We ran DFT (r2SCAN) on orthorhombic HfSr$_{2}$O$_{4}$ (Pbam) and found that its avg. Bader vol. (Sr) is 16.4 Å3, its avg. Bader vol. (Hf) is 10.4 Å3 and its avg. Bader vol. (O) is 15.2 Å3.